## interstitial B at the Σ5 (310)[001] symmetric tilt grain boundary in θ-CuAl2, A = 0.91 nm² per solute
RPBE results
remark: not checked against measurements
lowest segregation energy relative to an interstitial site in bulk CuAl2 (negative = favored): -0.26 eV